Within DFT-HSE06, Zn2CdHg2Se2Te3 (Cm) is found to have a computed band gap of 0.90 eV.
Ca3FeN3(001) surface (Cmcm) (12.4-Å-thick slab) was studied in DFT-r2SCAN, where its ionization energy equals 3.15 eV.
Within MS-PBEl, the (100) surface of CaCoSi (P4/nmm) (17.4 Å film) is found to have a density of states within about 0.2 eV of the Fermi level of 0.675 states/eV per atom.
Hf4O3N2 (C2/m) was studied in DFT-PBEsol, where its density of states within about 0.4 eV of the Fermi level equals 0.228 states/eV per atom and its energy of mixing from Hf4O5 and Hf4N5 in the I4/m structure equals -124.5 meV/atom.